DFT results

compound, case, functional, remark, C_Q(⁶⁷Zn) [MHz], EFG tensor asymmetry
low-density amorphous InGaZnO4 (4.75 g/cm³), "Zn atom (bonded to 4 O; 2.27 Å from the defect) at interstitial H (charge -1; as a hydroxyl; nearest metals Zn at 2.3 Å, Ga at 2.3 Å, In at 2.6 Å, In at 2.8 Å and In at 2.8 Å)", r²SCAN, "such values missed their lab check; a learned potential made the glass; it may ionize in a larger cell; metals trap two of the electrons, and in HSE06 such forms are almost never as stable as charge +1; includes a lasting rearrangement of the glass", 19.8, 0.67
amorphous In-Zn oxide (In:Zn = 1:3), "Zn atom (bonded to 4 O; 3.38 Å from the defect) at an O vacancy (charge 0; the missing O was bonded to 2 In and 1 Zn; nearest metals Zn at 1.6 Å, In at 1.9 Å, In at 2.3 Å, Zn at 2.7 Å and Zn at 3.1 Å)", r²SCAN, such values missed their lab check; a learned potential made the glass; it may ionize in a larger cell, 45.8, 0.29